Calculated properties

* cubic aluminum arsenide (AlAs) (No. 216), Al PKA, bonded to 4 As, 144-atom cell at 0 K, kicked along [-1 -0.72 0.65], 11° from pointing at a bonded neighbour, on a line that passes 0.5 Å from the As atom 2.4 Å ahead, one trajectory after a recoil of 22.6 eV: PBEsol on r2SCAN geometries (remark: not checked against measurements) total formation energy of the relaxed residual defects 6.65 eV
* β-ZrF₄ (100) surface, ligand transfer F* + Al(C2H5)3 → C2H5* + AlF(C2H5)2, which hands C2H5 to a top Zr atom (originally bonded to 6 F), 1.54 nm² cell: r2SCAN+rVV10 zero-point correction to the activation barrier from the adsorbed state -0.02 eV, ZPE correction to ETS (referenced to separated reactants) 0.02 eV, ZPVE correction to the adsorption energy before reaction 0.03 eV
* Bi3SbTe6 (R-3m), interstitial Mo, an ordered alloy, in the growth that favours it most, with chemical potentials relative to the elements of -0.48 eV for Mo: r2SCAN+rVV10 with HSE06 band edges (remark: a lower state may be missing; not checked against measurements) defect formation energy at mid-gap 2.20 eV
* non-crystalline In-Zn oxide of metal composition In:Zn = 1:3, Zn atom (bonded to 3 O and 1 H; to 4 O without the defect; 1.68 Å from the defect) at an O vacancy holding one H (charge -1; as H on metal; the missing O was bonded to 1 In and 3 Zn; nearest metals In at 1.7 Å, Zn at 1.9 Å, Zn at 2.0 Å, Zn at 2.2 Å and Zn at 3.1 Å): r²SCAN (remark: such values missed their lab check; a learned potential made the glass; it may ionize in a larger cell; metals trap two of the electrons, and in HSE06 such forms are almost never as stable as charge +1) QCC C_Q for Zn-67 -18.9 MHz, electric field gradient asymmetry parameter 0.81
* non-crystalline In-Ga oxide of metal composition In:Ga = 3:1, Ga atom (bonded to 4 O; 3.59 Å from the defect) at an O vacancy holding one H (charge +1; as H on metal; the missing O was bonded to 3 In and 1 Ga; nearest metals Ga at 1.8 Å, In at 2.2 Å, In at 2.3 Å, In at 2.8 Å and Ga at 3.4 Å): LAK on r2SCAN geometries (remark: such values missed their lab check; a learned potential made the glass) ⁷¹Ga C_Q -8.8 MHz
* cubic silicon (Si) (No. 227), thallium impurity on a silicon site at a pure-edge Lomer dislocation, Burgers vector 1/2⟨110⟩, line along ⟨110⟩, glide plane (001), core structure: 5/7 ring, one defect per 15.4 Å of line: r²SCAN (remark: the crystal between the cell's cores is strongly sheared) d_min(Tl–X) in bulk, X = any neighboring atom, charge state -1 2.53 Å, Löwdin atomic charge on Tl in the bulk (q = -1) -0.22 e
* HfSiO4 (I41/amd), Ti on Hf's site next to a vacancy of O, charge +1, spin 1/2, about Cs symmetry, nucleus: Ti with 7 O at 2.02 to 2.50 Å, part of the defect and with the most spin: PBEsol on HSE06 geometries local spin population from Voronoi analysis 0.856 electrons
* gaseous SeCl(NiPr2), name: chloro(diisopropylamido)selenium: ωB97X-D3(BJ) Se-Cl internuclear distance 2.225 Å, Se-N internuclear distance 1.760 Å, ∠Cl–Se–N 105 °
* a bilayer of ZrSSe (S-Zr-Se from the bottom) on ZrSe2 in AbC AbC stacking, sites lettered from the bottom, anions in capitals, strained to a common lattice: HSE06 on r2SCAN+rVV10 geometries (remark: not checked against measurements) calculated band gap Eg 1.1 eV
* amorphous Si3N4 with 4.3 NH2 and 4.3 NH per nm², Ru atom (in a molecule with no bond to the surface; bonded to 10 C) of intact adsorbed Ru(EtCp)2, coverage 0.86 per nm²: HSE06 ΔSCF on r2SCAN+rVV10 geometries (remark: not checked against measurements; one small patch, and a learned potential made the glass; the surface is metastable, as it has a lower form; less sure for a transition metal in a compound) core-level Ru 3d5/2 binding-energy shift (relative to Ru bonded to 10 C in gaseous Ru(EtCp)2) -0.87 eV
* attack of HF in water that breaks the Si-Si bond of SiF₃-Si(SiH₃)(GeH₃)₂ (a model cluster for SiGe), 3 further explicit waters, etchant at 1 mol/L, associative path: ωB97M-V/SMD//B3LYP-D4 (remark: this method missed its lab check) ΔE_elec of the product complex vs. separated reactants -147.4 kJ mol⁻¹
* beta-gallia (No. 12), substitutional mercury impurity at the gallium site (Hg_Ga), charge -1, on the Ga site with 6 O at 1.94 to 2.07 Å, atom: O with 2 Ga at 1.80 Å and 1 Hg at 2.19 Å, 2.2 Å from the defect: r2SCAN ΔSCF (remark: such values missed their lab check) O 1s binding energy shift with respect to the corresponding site in the pristine bulk -1.00 eV, O 1s binding energy minus its site-averaged value in the defect-free lattice -0.88 eV, initial-state term of ΔEB(O 1s) (defective minus perfect crystal, same site) -0.81 eV, core-hole screening component of the oxygen 1s XPS chemical shift vs. the same crystallographic site in the defect-free crystal -0.19 eV
* AlN(10-10), with one NH2 on each top Al and one H on each top N, band of the bend of NH bonded to Al and Hf (mixed with the Hf-N stretch of NH bonded to Al and Hf; the higher in wavenumber of 2 such; one mode per cell) at the reacting site after the step N-H* + HfCl4 → N-HfCl3* + HCl, 0.9 nm² cell: rev-vdW-DF2 (remark: the product may have lower forms) harmonic frequency ω 975 cm⁻¹
* amorphous In-Ga-Zn oxide (In:Ga:Zn = 2:1:3), O atom (bonded to 2 In, 1 Ga and 1 Zn; to 1 In, 1 Ga and 1 Zn without the defect; 3.72 Å from the defect) at an O vacancy (charge +2; the missing O was bonded to 1 Ga and 2 Zn; nearest metals Zn at 2.0 Å, Ga at 2.4 Å, Zn at 2.7 Å, Zn at 2.8 Å and Ga at 3.3 Å): HSE06 on r2SCAN geometries (remark: such values missed their lab check; a learned potential made the glass; includes a lasting rearrangement of the glass) C_Q(¹⁷O) 4.11 MHz
* isolated slab of 4 cation layers cleaved from bulk Fm-3m fluorite CeO₂ parallel to (100), bare: r2SCAN+rVV10 (remark: not checked against measurements) surface energy (mean of both faces) 1.9 J m-2, ΔE vs. bulk cubic (Fm-3m) fluorite 866.4 meV per cation, unsigned vacuum potential jump ΔV_vac between opposite faces 0.01 eV
* amorphous In-Ga-Zn oxide (In:Ga:Zn = 1:3:6), O atom (neighbours Ga at 1.90 Å (which has 3 O), Zn at 1.97 Å (4 O), Zn at 2.09 Å (5 O), Zn at 2.20 Å (4 O); 2.43 Å from the defect) at an O vacancy with one H 2.3 Å away (charge 0; as H on metal; the missing O was bonded to 1 Ga and 2 Zn; the metals nearest to the vacant site are Ga at 1.7 Å, Zn at 1.8 Å, Zn at 2.2 Å, Zn at 2.6 Å and Ga at 3.2 Å): r²SCAN (remark: a learned potential made the glass; this form is never the stable one in HSE06) s contribution to the local spin moment in the PAW sphere 0.001 electrons, atomic p spin population (PAW sphere) 0.035 electrons
* elementary step SiCl₄* → SiCl₃* + Cl* on the Si termination of tetragonal WSi₂(112) at 6.4 nm⁻² Br precoverage, 1.24 nm² cell: harmonic transition-state theory on r2SCAN+rVV10//rev-vdW-DF2 (remark: the same calculation in rev-vdW-DF2 missed its lab check on clean surfaces' barriers; the layer has a lower arrangement that the search missed; the surface itself rearranges; counts from the reactant's rearranged layer; the top may be too high, as its layer is in a higher form than the reactant's; may be too fast, as any rise to the separated fragments isn't counted) log10(reaction probability per collision from the gas) at 300 °C, site blocking by the layer ignored -18.7
* Y substituting for Mo adjacent to V_Se in free-standing monolayer 2H-MoSe₂: rev-vdW-DF2 (remark: such values missed their lab check) transition level ε(+/0) measured from the VBM -0.10 eV, transition level ε(+/0) measured down from the CBM 1.59 eV, (+1/0) charge transition level relative to the vacuum level -5.63 eV, transition level ε(0/-) measured from the VBM 0.64 eV, transition level ε(0/-) measured down from the CBM 0.85 eV, (0/-1) charge transition level relative to the vacuum level -4.89 eV
* aqueous-phase deprotonation step [Zr(C₂O₄)₂(H₂O)₄] → [Zr(C₂O₄)₂(OH)(H₂O)₃]⁻ + H⁺, ligand, in any protonation state: oxalate: r2SCAN-D4/SMD//B3LYP-D4 with no outer waters and a literature proton hydration energy (remark: the same calculation in ωB97M-V/SMD missed its lab check; the method's mean absolute error on like measurements is 4.0 log units) pKa value at 25 °C 0.8
* CuInP2S6-type monolayer of CuBiP2S6 in its polar form, the polar form is taken with its dipole pointing up, in an applied vertical field D/ε0, positive upward, atoms held fixed: r2SCAN+rVV10 (remark: not checked against measurements) calculated energy band gap for an external field strength of 2 V/nm 2.319 eV
* non-crystalline In-Zn oxide of metal composition In:Zn = 1:2, O atom (bonded to 2 In and 2 Zn at 1.93 to 2.25 Å), defect-free, quenched sample 3: r²SCAN (remark: such values missed their lab check; a learned potential made the glass) C_Q(¹⁷O) -1.52 MHz, electric field gradient asymmetry parameter 0.84
* HfZrO4 (Pc), C on O's site next to Mg on Hf's site, polar orthorhombic phase, Hf and Zr in alternate (001) planes, charge -1, at a 3-fold site of O, C1 symmetry: RPBE at r2SCAN's lattice bond length r(C–O) in the defect centre 1.409 Å
* theta-aluminium oxide, substitutional magnesium impurity at the aluminum site paired with a substitutional gallium impurity at the aluminum site (Mg_Al–Ga_Al), charge 0, spin 1/2, on the Al site with 4 O at a mean 1.77 Å and the Al site with 6 O at a mean 1.93 Å, about C1 symmetry, nucleus: O with 2 Al at 1.72 to 1.73 Å and 1 Mg at 1.96 Å, 2.87 Å from the atom with the most spin: HSE (remark: HSE06, which gave the structure, may spread the hole too far) ¹⁷O A_iso -5.00 MHz, ¹⁷O anisotropic HFCC A_aniso (A∥ = A_iso + 2A_aniso) -5.82 MHz, eQV_zz/h at the ¹⁷O nucleus 3.00 MHz, asymmetry parameter η 0.30, local spin population from Voronoi analysis 0.032 electrons, atomic s spin population ρs (PAW sphere) 0.001 electrons
* MeOH adsorbed on Ge(111), with one Cl on each top Ge atom, coverage 0.80 per nm², intact: RPBE-D3//r2SCAN+rVV10 (remark: not checked against measurements) adsorption energy E_ads (negative = exothermic) -0.20 eV
* gaseous TaH2(HCOO)Cp2: ωB97X-D3(BJ) μ 3.63 D
* RuTi (Pm-3m), Si migration by the vacancy mechanism, on Ti's site, paired with a vacancy of Ti: r²SCAN Bader charge of Si in the lowest-energy configuration 0.16 e, magnetic moment of the silicon atom in the minimum-energy configuration 0 Bohr magnetons, relaxation volume Ω_rel of the lowest-energy state -10.7 Å3, nearest silicon-ruthenium separation in the lowest-energy state 2.59 Å, nearest silicon-titanium separation in the lowest-energy state 3.00 Å
* Zn2SnO4 (P4122), Na on Zn's site, on the 4a site with 6 O neighbours at a mean 2.12 Å: r2SCAN with HSE06 band edges (remark: a further charge may be stable; this method missed its lab check) max. stable charge state q 0.00 e, lower end of the stable charge-state range -1 e
* solid Cr(C12H13)2 (C12H13 has SMILES Cc1cc2c(C)ccc(C)[c-]2c1), molecular crystal, space group P21/c, 6 formula units per primitive cell: PBE0-D4//rev-vdW-DF2 (remark: the same calculation in rev-vdW-DF2 missed its lab check on differences between like compounds) E_sub (no ZPE or thermal corrections) 114.7 kJ mol⁻¹, ΔH_subl at 298 K (est., static energy less 2RT) 109.8 kJ mol⁻¹, D4 dispersion correction to the static sublimation energy 126.7 kJ mol⁻¹
* monoclinic P21/c Hf₀.₅Zr₀.₅O₂ co-doped with Si (3.12%) and Ce (3.12%) on the cation sublattice, stress-free, one quasi-random Hf15Zr15SiCeO64 cell: GGA-PBEsol (remark: not checked against measurements) total energy difference with respect to the polar Pca2_1 polymorph -42.7 meV per formula unit
* gaseous SeCl(NHtBu), name: (tert-butylamido)chloroselenium: binary-encounter-Bethe (BEB) theory on Hartree-Fock orbitals with an ωB97M-V threshold (remark: not checked against measurements) total electron ionization cross section at 70 eV 19.5 Å², total electron ionization cross section at 100 eV 18.8 Å², total electron ionization cross section at 200 eV 14.8 Å², total electron ionization cross section at 500 eV 8.55 Å², total electron ionization cross section at 1000 eV 5.16 Å²
* PH_ads → H_ads + P_ads on RuAl(110), Al/Ru-terminated: optB88-vdW//rev-vdW-DF2 (remark: not checked against measurements) reaction energy relative to isolated adsorbed species, without coadsorbate interactions -0.86 eV
* Y₂Si₂O₇ glass, one He atom, at one cell's lowest site, centred 2.54 Å from the nearest atom of the undisturbed glass, closest contact He to Y 2.54 Å: r2SCAN on r2SCAN+rVV10 geometries (remark: not checked against measurements; a learned potential made the glass) dissolution energy (referenced to the free gas, negative if favorable) 0.10 eV